TaNb [Fd-3m] | DFT-r2SCAN | density of states at the Fermi energy including spin-orbit interaction: 1.35 per eV per atom | SOC-corrected cohesive energy: 6.93 eV per atom
Sn3InSe4 [P4/mmm, no. 123] | r²SCAN+rVV10 | density of states at the Fermi energy including spin-orbit interaction: 0.17 per eV per atom
InFeTa6 [Pm-3, no. 200] | DFT-r2SCAN | density of states at the Fermi energy including spin-orbit interaction: 0.89 per eV per atom
Au3MgBa2 [Fmmm, no. 69] | DFT-r2SCAN | density of states at the Fermi energy including spin-orbit interaction: 0.66 per eV per atom
AlPt12Ni3 [P4/mmm, no. 123] | DFT-r2SCAN | density of states at the Fermi energy including spin-orbit interaction: 1.23 per eV per atom | SOC-corrected cohesive energy: 5.16 eV per atom
GaPtCu2 [Pmmn, no. 59] | DFT-r2SCAN | density of states at the Fermi energy including spin-orbit interaction: 0.30 per eV per atom
PdMnTe6 [R-3, no. 148] | r²SCAN+rVV10 | density of states at the Fermi energy including spin-orbit interaction: 0.49 per eV per atom
PtVTa2N [P4/mmm, no. 123] | DFT-r2SCAN | density of states at the Fermi energy including spin-orbit interaction: 0.54 per eV per atom | SOC-corrected cohesive energy: 6.78 eV per atom
Y2Pt6Si [C2/m] | DFT-r2SCAN | density of states at the Fermi energy including spin-orbit interaction: 0.34 per eV per atom | SOC-corrected cohesive energy: 5.96 eV per atom
Ir2Mg2P [P4/mbm, no. 127] | DFT-r2SCAN | density of states at the Fermi energy including spin-orbit interaction: 0.50 per eV per atom | SOC-corrected cohesive energy: 4.39 eV per atom
Mo2W3Nb2 [R-3m, no. 166] | DFT-r2SCAN | density of states at the Fermi energy including spin-orbit interaction: 0.43 per eV per atom
Zn6PtMg2 [P-3m1, no. 164] | DFT-r2SCAN | density of states at the Fermi energy including spin-orbit interaction: 0.32 per eV per atom | SOC-corrected cohesive energy: 2.18 eV per atom
Ni14GaSn [P4/mmm] | DFT-r2SCAN | density of states at the Fermi energy including spin-orbit interaction: 1.09 per eV per atom
Al3Pt [P21/m, no. 11] | DFT-r2SCAN | density of states at the Fermi energy including spin-orbit interaction: 0.24 per eV per atom | SOC-corrected cohesive energy: 4.65 eV per atom
SbTe2 [Cmce, no. 64] | r²SCAN+rVV10 | density of states at the Fermi energy including spin-orbit interaction: 0.50 per eV per atom
Ga3AuSr2Ge4 [P-4m2, no. 115] | DFT-r2SCAN | density of states at the Fermi energy including spin-orbit interaction: 0.24 per eV per atom